{"formula": "diamond (Fd-3m) with Tl on 1.56% of the C sites (2.8×10²¹ cm⁻³)", "case": "periodic array of neutral dopants, at the undoped r2SCAN lattice, no spin-orbit coupling", "xc": "TASK on r²SCAN geometries", "remark": "not checked against measurements; the valence band edge is ill-defined", "calculated mean energy of the minority-spin Tl p level in the gap (above the valence band edge) [eV]": 0.88, "calculated bottom of the minority-spin Tl p level in the gap (above the valence band edge) [eV]": 0.40, "calculated top of the minority-spin Tl p level in the gap (above the valence band edge) [eV]": 1.22, "filling of the minority-spin Tl p level in the gap [%]": 80, "share on Tl of the minority-spin Tl p level in the gap [%]": 27}